tetragonal Rh4YSi2 in P42/mnm, V_Si[0], relative to the pure elements, supercell of 28 atoms by PBEsol -> formation energy 3.80 eV
hexagonal beryllium oxide in P63/m, V_O[0], Be-rich environment, 36 atoms per supercell by PBEsol -> formation energy 1.76 eV
PdAu3 in Pmm2, neutral Au vacancy (site 3 of 3), 32-atom cell, Pd-rich by HSE06 (remark: doubtful: it includes the strain energy of another functional's geometry) -> formation energy 0.88 eV
layered perovskite Ta2SrK2O7, V_O[0] (site 3 of 3), relative to the pure elements, supercell of 24 atoms by LAK (remark: doubtful: it includes the strain energy of another functional's geometry) -> formation energy 6.79 eV
TiNbCo4Ag2 in P-4m2, neutral Co vacancy (next to 4 Ag, 4 Co and 4 Nb), 32-atom cell, from the pure elements by r2SCAN (remark: doubtful) -> formation energy 1.44 eV
cubic CeMg in Pm-3m, V_Mg[0], Ce-rich environment, 32 atoms per supercell by PET-OMat-S (machine-learned potential) -> formation energy 1.39 eV
hexagonal CaC6 in P63/mmc, Ca_i[0], Ca-rich environment, 42 atoms per supercell by SCAN+rVV10 (remark: doubtful: it includes the strain energy of another functional's geometry) -> formation energy 0.53 eV
tetragonal MoNb14Ta in P4/mmm, N_i[0], relative to the pure elements, supercell of 32 atoms by r²SCAN+SOC (remark: doubtful: it includes the strain energy of another functional's geometry) -> formation energy -2.83 eV
In5GaP3As3 in Cm, neutral In vacancy (site 5 of 5), 36-atom cell, from the pure elements by HSE06 (remark: doubtful: it includes the strain energy of another functional's geometry) -> formation energy 4.75 eV
cubic Zn4IrY in F-43m, Zn_Ir[0], relative to the pure elements, supercell of 24 atoms by MACE-MPA-0 (machine-learned potential) -> formation energy 1.93 eV
monoclinic Sn3HfS8 in Pm, V_S[0] (site 4 of 8), relative to the pure elements, supercell of 24 atoms by optB88-vdW (remark: doubtful: it includes the strain energy of another functional's geometry) -> formation energy 1.64 eV
ScZrSi in P4/nmm, neutral Si vacancy, 24-atom cell, from the pure elements by vdW-DF3-opt1 -> formation energy 3.24 eV